DFT results

1. TaNbAsP [Imm2], (100) surface, 8.4 Å film: PET-MAD-S 1.6 (machine-learned potential) surface energy γ 2.54 J/m^2
2. CaSeO4 [I41/a], (001) surface, 11.6 Å film: DFT (PBEsol) surface energy γ 0.41 J/m^2
3. WSiGe(010) [#59], 16.1 Å film: DFT-LDA (remark: doubtful: it includes the strain energy of another functional's geometry) surface energy γ 2.32 J/m^2
4. fully lithiated graphite (LiC$_6$), (10$\bar{1}$0) surface plane, 3.7 Å film: PBE+D3 (remark: doubtful: it includes the strain energy of another functional's geometry) surface energy γ 3.81 J/m^2
5. CuNiCo(11$\bar{2}$0) [#156], 4.9 Å film: DFT (PBEsol) surface energy γ 2.49 J/m^2
6. PtGeO$_3$(010) [#9], 5.9 Å film: DFT (PBEsol) surface energy γ 1.33 J/m^2
7. cesium strontium bromide(001) [#62], 8.1 Å film: SevenNet-l3i5 (machine-learned potential) surface energy γ 0.14 J/m^2
8. NaBi [P4/mmm], (110) surface, 7.2 Å film: PET-OMat-S (machine-learned potential) surface energy γ 0.38 J/m^2
9. L10 PtCo(110) [#123], 7.6 Å film: r2SCAN meta-GGA (remark: doubtful: it includes the strain energy of another functional's geometry) surface energy γ 2.30 J/m^2
10. Ta2AsP [Imm2], (010) surface, 6.8 Å film: DFT (PBE) surface energy γ 2.42 J/m^2
11. BeNaAs(11$\bar{2}$0) [#194], 7.6 Å film: BLYP surface energy γ 0.61 J/m^2
12. SnMn$_3$(0001) [#194], 6.4 Å film: DFT (PBEsol) surface energy γ 1.93 J/m^2
13. Al$_6$CuNi$_5$(010) [#65], 12.2 Å film: SevenNet-l3i5 (machine-learned potential) surface energy γ 1.53 J/m^2
14. GaInNAs(11$\bar{2}$0) [#160], 5.4 Å film: DFT (PBEsol) surface energy γ 0.27 J/m^2
15. CuAu(11$\bar{2}$0) [#187], 5.7 Å film: DFT (PBE) surface energy γ 0.97 J/m^2
16. nickeline (nickel arsenide), (11$\bar{2}$0) surface plane, 3.6 Å film: DFT (PBE) (remark: doubtful: it includes the strain energy of another functional's geometry) surface energy γ 0.57 J/m^2
17. TiNiGeV(100) [#31], 4.2 Å film: PET-OMat-S (machine-learned potential) surface energy γ 1.67 J/m^2
18. fcc cobalt(001), 12.1 Å film: MACE-MPA-0 (machine-learned potential) surface energy γ 2.61 J/m^2; vs experiment: Co (Fm-3m): mean surface energy 2.282 J/m² (high temperature, near melting point)
19. GaAlO3 [R3c], (11-20) surface, 4.9 Å film: MACE-MPA-0 (machine-learned potential) surface energy γ 1.49 J/m^2
20. WMoN2 [P-3m1], (10-10) surface, 4.9 Å film: r2SCAN meta-GGA surface energy γ 1.84 J/m^2
21. Si$_2$CGe(010) [#8], 6.8 Å film: RPBE (remark: doubtful: it includes the strain energy of another functional's geometry) surface energy γ 0.92 J/m^2
22. cadmium oxide(001) [#136], 7.2 Å film: r2SCAN+rVV10 surface energy γ 1.24 J/m^2; vs experiment: CdO (Fm-3m): mean surface energy 0.5 J/m² (rough surface enthalpy from heat of dissolution of powder, heat of solution calorimetry)
23. ordered In$_{0.6}$Ga$_{0.2}$Al$_{0.2}$As(11$\bar{2}$0) [#160], 4.2 Å film: MACE-MPA-0 (machine-learned potential) surface energy γ 0.42 J/m^2
24. ordered In$_{0.4}$Ga$_{0.6}$P$_{0.2}$As$_{0.8}$(100) [#119], 6.1 Å film: PBE+D3(BJ) (remark: doubtful: it includes the strain energy of another functional's geometry) surface energy γ 0.81 J/m^2